Computed values

Calculations on CdAlON (No. 29) with r2SCAN meta-GGA yield a density ρ of 5.53 g/cm^3, an E_compound − E_competing phases of 182 meV per atom and a cohesive energy Ec of 4.54 eV atom⁻¹.
Calculations on a neutral neodymium monovacancy (V_Nd) in Nd11Ir4Tl9 (No. 65) (Nd-rich limit) with r2SCAN meta-GGA yield an E_form of 1.48 eV.
With r²SCAN+rVV10, we obtain for a neutral cadmium monovacancy (V_Cd) in ordered CdTe0.25Se0.75 (No. 121) a vacancy-induced change in total magnetic moment of 0.00 μB.
Calculations on a (130)-oriented Sr2F5 surface (No. 72) with r²SCAN+rVV10 yield an E_vac − EF of 6.85 eV.
Calculations on SrAg6O4 (No. 52) with r2SCAN meta-GGA yield a calculated VBM–CBM gap of 1.17 eV.
With DD-RSH-CAM with spin-orbit coupling, we obtain for ordered Mg0.2Zn0.8S (No. 156) a calculated VBM–CBM gap of 4.23 eV.
With r2SCAN meta-GGA, we obtain for a (21-30)-oriented HfRe2 surface (No. 194) a specific surface energy of 3.15 J/m^2.
Calculations on a (11-1)-oriented Y16PdAl15O48 surface (No. 2) with DFT (PBEsol) (remark: may be polar) yield a specific surface energy of 1.53 J/m^2.
With r2SCAN meta-GGA, we obtain for Cu16Hg7MnGe8S32 (Cm) a shear modulus of 29 GPa and a modulus of elasticity in tension of 78 GPa.
With r2SCAN meta-GGA, we obtain for a (130)-oriented CuCdAlS3 surface (No. 20) a specific surface energy of 0.57 J/m^2.
With HSE06 hybrid DFT, we obtain for BiAuO2 (No. 11) a calculated Eg^dir of 2.45 eV and a bandgap calculated with spin–orbit coupling (SOC) of 1.59 eV.
Calculations on ZnMnIn4S8 (No. 8) with r²SCAN+rVV10 yield a density ρ of 4.33 g/cm^3, an E_compound − E_competing phases of 89 meV per atom and a cohesive energy Ec of 3.66 eV atom⁻¹.
Calculations on Mg2MnIr5B2 (No. 127) with r2SCAN meta-GGA yield a net magnetic moment μ of 0.00 μB per atom.
Calculations on a neutral selenium monovacancy (V_Se) in Y4BiSe2 (No. 63) (Se-rich limit) with r²SCAN+rVV10 yield an E_form of 4.53 eV.
With r2SCAN meta-GGA, we obtain for Bi7NbSi8O28 (P1) a density ρ of 6.31 g/cm^3, an E_compound − E_competing phases of 99 meV per atom and a cohesive energy Ec of 5.46 eV atom⁻¹.
With r2SCAN meta-GGA, we obtain for Mn5In2Si (No. 139) a formation energy from the elements of -0.08 eV atom⁻¹.
Calculations on the (10-10) surface of CaSn3O4 (P-62c) with r2SCAN meta-GGA yield a specific surface energy of 0.33 J/m^2.
Calculations on a (130)-oriented La3Pd3Al surface (No. 63) with r2SCAN meta-GGA yield an E_vac − EF of 3.14 eV.
Calculations on NiSbO4 (No. 109) with r2SCAN meta-GGA yield a maximum local magnetic moment of 1.01 μB, a μ0M of 0.19 T, a magnitude of the spin polarisation of the Fermi-level density of states of 100 % and an energy of the lowest non-ferromagnetic order relative to the ferromagnetic state of 48 meV per magnetic atom.
Calculations on Mn(BF4)F (No. 15) with r²SCAN+U yield an elongation of the equilibrium crystal habit of 1.41, an equilibrium morphology flatness of 1.23, a percentage area of the main crystallographic form in the equilibrium habit of 58 %, a ⟨γ⟩_Wulff of 0.26 J/m^2, an E_form (5 nm NP) of -2.997 eV atom⁻¹ and an ECS sphericity of 0.845.
With r2SCAN meta-GGA, we obtain for Ag2IrO4 (No. 12) an elongation of the equilibrium crystal habit of 1.01, an equilibrium morphology flatness of 1.73, a percentage area of the main crystallographic form in the equilibrium habit of 38 %, a ⟨γ⟩_Wulff of 0.706 J/m^2, an E_form (5 nm NP) of -0.424 eV atom⁻¹ and an ECS sphericity of 0.87.
Calculations on a (02-21)-oriented Mg2IrCu3 surface (No. 166) with r2SCAN meta-GGA yield an E_vac − EF of 4.18 eV.
Calculations on Ba16RhZr3Ti12O48 (No. 160) with r2SCAN meta-GGA yield a bulk modulus of 134 GPa.
With r2SCAN meta-GGA, we obtain for a (001)-oriented ThAl12 surface (No. 139) a specific surface energy of 1.02 J/m^2.